DFT results

Compound & Symmetry & Functional & Remark & Result \\
\hline
hexagonal Pd$_{2}$Sn$_{3}$ & P6$_{3}$/mmc & r²SCAN+D3(BJ) & - & mean density of states in a window of roughly ±0.2 eV centred on E$_{F}$ 0.301 states/eV per atom \\
trigonal TiPt$_{4}$S$_{3}$Se$_{7}$ & P3m1 & GFN1-xTB (tight binding) & doubtful: it relaxed to a cell whose proportions differ from the given one's by over 8% & lowest q = 0 optical phonon frequency ν$_{opt}$ (minus sign if imaginary) -152.0 1/cm \\